formula	space group	system	theory	remark	result
one Y atom on free-standing monolayer 1H-MoSe2 with two neighbouring empty Se columns	-	-	RPBE on r2SCAN+rVV10 geometries	not checked against measurements; the highest hop lies on one face, not in the crossing; leaving the opening costs more	barrier to pass through the sheet from its deepest site 0.75 eV
hydroxylated hexagonal La2O3(0001), with 10.0 OH per nm²	-	band of the O-H stretch of weakly hydrogen-bonded OH bonded to three La (the higher in wavenumber of 2 such; one mode per cell), 1.2 nm² cell	GGA-PBEsol	such values missed their lab check in r2SCAN+rVV10; one of several forms of this termination	harmonic wavenumber 3462 cm-1
4H-SiC	P63mc	Ga on Si's site next to interstitial O, in its lowest form at each charge	r²SCAN	not checked against measurements	transition level above valence band (+1/0) 0.14 eV; pressure coefficient of the transition level's height above the valence band (+1/0) 2 meV/GPa; pressure coefficient of the transition level's depth below the conduction band (+1/0) 0 meV/GPa
Ga_Si near the Si₃N₄/GaN polar-face interfaces	-	5.6 Å into the amorphous Si3N4 from interface 1, the Ga face, (0001), of GaN against Si3N4, at a site bonded to 4 N, Fermi level at the VBM of GaN, against α-Ga and Si	HSE06	one site in one model; a hybrid's energy for a metal is a doubtful reference; not checked against measurements	formation energy (charge 0) 1.93 eV; formation energy (charge -1) 3.44 eV
dissociation of adsorbed SiH₃N(C(CH₃)(NCH(CH₃)₂))(CH(CH₃)₂) into adsorbed iPr-amd and adsorbed SiH₃ on Co/Si-terminated CoSi(100)	-	iPr-amd: N,N'-diisopropylacetamidinate	harmonic transition-state theory on r2SCAN+rVV10//rev-vdW-DF2	the same calculation in rev-vdW-DF2 missed its lab check on barriers; a lower, chelated state may have been missed; a lower path, on which other bonds change too, may exist; it probably has a faster way to split; the slab's lower magnetic state isn't used	log10 of the forward rate constant in s⁻¹ (200 °C) -5.6; log10 of the forward rate constant in s⁻¹ (300 °C) -2.4; log10 of the forward rate constant in s⁻¹ (400 °C) -0.2
amorphous Ga-Zn oxide (Ga:Zn = 1:5)	-	O atom (bonded to 4 Zn; 2.73 Å from the defect) at interstitial H (charge +1; as a hydroxyl; nearest metals Zn at 2.3 Å, Zn at 2.3 Å, Zn at 2.4 Å, Zn at 2.6 Å and Zn at 2.9 Å)	HSE06 on r2SCAN geometries	such values missed their lab check; a learned potential made the glass; the sign means little, as η is near 1	quadrupole coupling C_Q of ¹⁷O -2.26 MHz
elementary step CH₃C(C)OH* + * → CH₂C(C)OH* + H* on Ir(100)	-	-	RPBE//rev-vdW-DF2	-	activation barrier from the adsorbed reactant 1.16 eV
amorphous InZnO_x (In/Zn = 1/3)	-	Zn atom (bonded to 4 O; 3.48 Å from the defect) at an O vacancy (charge +2; the missing O was bonded to 1 In and 3 Zn; nearest metals Zn at 2.1 Å, Zn at 2.1 Å, In at 2.5 Å, Zn at 2.8 Å and In at 3.3 Å)	HSE06 on r2SCAN geometries	such values missed their lab check; a learned potential made the glass; the sign means little, as η is near 1	quadrupole coupling C_Q of ⁶⁷Zn -17.4 MHz
zinc-blende GaAs	F4̄3m, cubic	As_{Ga}-V_{Ga}, net spin 1 μB at charge 0 and 0 μB at charge -1	DD-r2SCAN	from an extrapolated curve; such barriers missed their lab check, and real ones can be far lower	classical capture barrier from the configuration-coordinate curves (electron capture at charge 0) 0.44 eV; Marcus capture barrier (electron capture at charge 0) 1.04 eV; classical capture barrier from the configuration-coordinate curves (hole capture at charge -1) 0.15 eV; Marcus capture barrier (hole capture at charge -1) 0.05 eV
CH₃NH adsorbed on Al-terminated D023-ZrAl₃(110)	-	-	rev-vdW-DF2	-	net Bader charge on the adsorbate -0.90 e; work function change on adsorption (one adsorbate per 1.47 nm²) -0.37 eV; highest harmonic wavenumber of the adsorbate 3325 cm-1
reaction Ru(C2H5)Cp(CO)2* → Ru(cyclo[CCHCHCHCH])(C2H5)(CO)2* + H* on Ru(10-15) precovered with 4.1 C2H5 per nm²	-	1.69 nm² cell	optB88-vdW//rev-vdW-DF2	the same calculation in rev-vdW-DF2 missed its lab check on clean surfaces' barriers; the barrier may be far too high, as the path may not begin at the reactant's lowest pose; it binds differently on the clean surface	energy of the transition state less that on the clean surface, both relative to the gas 1.72 eV
SiH₂ adsorbate on Si-terminated Mo₃Si(110) bearing 17.7 F atoms nm⁻²	-	1.35 nm² cell	optB88-vdW//rev-vdW-DF2	the same calculation in rev-vdW-DF2 missed its lab check on clean surfaces; the surface itself rearranges; the layer rearranges into a higher form than its reference, and a lower one may exist; an adsorbed state may be short-lived	formation energy (against SiH4(g) and H2(g)) 1.32 eV; change in adsorption energy from the clean surface (positive if weaker) 2.19 eV
(0001)-oriented wurtzite Al₀.₈₆Sc₀.₁₄N between shorted (111)-oriented tantalum electrodes	-	8 cation planes thick, ordered alloy with zigzag chains of the rarer cation, bcc Ta strained to fit the film, abrupt single-domain model, at the interface that the polarization points away from	r2SCAN+rVV10	not checked against measurements; an electrode reconstructed	areal density of contacts from the film's Sc to the electrode's Ta 3.3 per nm²; shortest length of contacts from the film's Sc to the electrode's Ta 2.99 Å; mean length of contacts from the film's Sc to the electrode's Ta 3.19 Å
gas-phase protolysis Pt(CH3)2(cod) + (CH3)3CNH2 → Pt((CH3)3CNH)(CH3)(cod) + CH4	-	cod: 1,5-cyclooctadiene	transition-state theory with Eckart tunneling on ωB97M-V//ωB97X-D3(BJ)	this method missed its lab check on rates	log10 of the reaction probability per collision (100 °C, high-pressure limit) -28.6; log10 of the reaction probability per collision (200 °C, high-pressure limit) -24.3; log10 of the reaction probability per collision (300 °C, high-pressure limit) -21.3; log10 of the reaction probability per collision (400 °C, high-pressure limit) -19.1
solid In2(C2H6NO)2(Et)4 (C2H6NO has SMILES NCC[O-])	-	molecular crystal, space group P21/c, 2 formula units per primitive cell, hypothetical packing copied from the Al analogue	rev-vdW-DF2	-	mean In-O bond length 2.230 Å; mean In-C bond length 2.197 Å; mean In-N bond length 2.509 Å; shortest intermolecular C-H contact 2.50 Å; shortest intermolecular H-H contact 2.12 Å; shortest intermolecular N-H contact 2.84 Å
amorphous InZnO_x (In/Zn = 1/2)	-	metal with a share of the trapped electrons at an O vacancy (charge 0)	r2SCAN ΔSCF	not checked against measurements; a learned potential made the glass; some sites may ionize in a larger cell; some sites aren't minima in HSE06; some sites include a lasting rearrangement of the glass	core-level In 3d binding-energy shift (relative to its element's mean in the defect-free film, mean over the 5 sites where it's bonded to 5 O) -0.39 eV; core-level Zn 2p binding-energy shift (relative to its element's mean in the defect-free film, mean over 23 sites where that is Zn) 0.09 eV; core-level Zn 2p binding-energy shift (relative to its element's mean in the defect-free film, lowest of 23 sites where that is Zn) -0.20 eV; core-level Zn 2p binding-energy shift (relative to its element's mean in the defect-free film, highest of 23 sites where that is Zn) 0.65 eV; scatter (1σ) of the core-level Zn 2p binding-energy shift (over 23 sites where that is Zn) 0.21 eV; core-level Zn 2p binding-energy shift (relative to its element's mean in the defect-free film, mean over the 3 sites where it's bonded to 2 O) 0.25 eV